zinc-blende BeSe, +1.6% biaxial strain parallel to (110), zero out-of-plane strain / r²SCAN / mean nearest-neighbor separation 2.254 Å / shortest bond length from Se to its first coordination sphere 2.254 Å / largest Se–ligand distance in the first coordination shell 2.269 Å
rhombohedral BiFeO3 (R3c) / HSE06 (remark: without LO-TO splitting) / ω_max(Γ) 675 cm-1; vs experiment: highest zone-centre phonon = 525 cm⁻¹ (rhombohedral R3c, bulk sample, E mode, Raman spectroscopy)
Cd2STe (P-4m2), +3.6% uniaxial strain along [100], other dimensions held / PET-MAD-S 1.6 (machine-learned potential) / strain energy 7.954 meV per atom / applied uniaxial stress (σ > 0 for tension) 2.364 GPa
Rb₂LiAsF₆ (Fm3̄m) / HSE06 / computed lowest direct bandgap 6.301 eV
GaGeAs (R-3m) / MACE-MPA-0 (machine-learned potential) / heat of formation -0.16 eV/atom
Ag₂Tl (Cm) / PET-OMat-S (machine-learned potential) / V/N 22.1 Å³ per atom
ZrTe₂ (R3̄m) / HSE06+D3(BJ) / density of states within about 0.2 eV of the Fermi energy 0.202 states/eV per atom / mean Fermi velocity ⟨vF⟩ 5.920 10⁵ m/s
Zr2InC (R3m) / r²SCAN / in-plane ρλ product 16.38 10⁻¹⁶ Ω m² / bulk resistivity × MFP, c direction 135.8 10⁻¹⁶ Ω m²
Ba₂SnGe (Amm2) / r²SCAN / minimum optical phonon frequency ω_min at the Γ point (imaginary modes negative) 66.39 cm-1
InTaO4 (F-43m) / HSE06 / computed lowest direct bandgap 5.800 eV
HfNbMn₂ (P4/mmm) / rev-vdW-DF2 / density of states within about 0.2 eV of the Fermi energy 0.813 states/eV per atom / mean Fermi velocity ⟨vF⟩ 3.636 10⁵ m/s / spin polarisation near the Fermi level -16.20 % / largest atomic spin magnetic moment 0.258 Bohr magnetons
Ti₃Zr (Cmmm), fixed Sc₃Zr cell / r²SCAN+rVV10 (remark: doubtful) / density of states within about 0.2 eV of the Fermi energy 1.426 states/eV per atom / mean Fermi velocity ⟨vF⟩ 2.401 10⁵ m/s / spin polarisation near the Fermi level 21.21 % / largest atomic spin magnetic moment 1.190 Bohr magnetons
InAlB₂P₄ (Pm) / HSE06 (remark: doubtful: it includes the strain energy of another functional's geometry) / heat of formation -0.08 eV/atom
MgSe (P4₂/mnm), pressure: 1.5 GPa / HSE06 / computed lowest direct bandgap 3.743 eV; vs experiment: MgSe (zincblende, F-43m) at ambient pressure: band gap = 4.0 eV
Zr₈Co₂NiPd (P422) / HSE03 / density of states within about 0.4 eV of the Fermi energy 0.960 states/eV per atom
Cd₅S₂Se₂Te (R3m) / PBEsol / heat of formation -0.45 eV/atom